Computed values

crystal & space group & functional & lattice constant a [Å] & lattice constant b [Å] & lattice constant c [Å] & density [g/cm³] & mean distance to the nearest neighbour [Å] & mean distance from Mo to its 12 nearest neighbours [Å] \\
\hline
Mo$_3$Ir$_2$Ni & Amm2 & r²SCAN & 13.12 & 2.743 & 4.758 & 14.18 & 2.680 & 2.723 \\